Computed values

According to HSE12s, Ti7InN2 (Fm-3m) has a density of states within about 0.2 eV of the Fermi energy of 0.917 states/eV per atom.
According to PET-OMat-S (machine-learned potential), AlSc2In (P4/mmm) (remark: without LO-TO splitting) has a highest-frequency Γ mode without LO–TO splitting of 252 cm-1.
At the LDA level, Nb2CSe2 (R-3m) shows a density of states within about 0.2 eV of the Fermi energy of 0.227 states/eV per atom.
At the PBEsol level, L12 Ni3Fe (Pm-3m) (uniaxial [110] strain of -3%) shows a magnetic moment of 1.2 μB per atom. As measured, unstrained Ni3Fe (Cu3Au type, Pm-3m) has a saturation moment per atom of 1.2 μB (0 K, ordered state).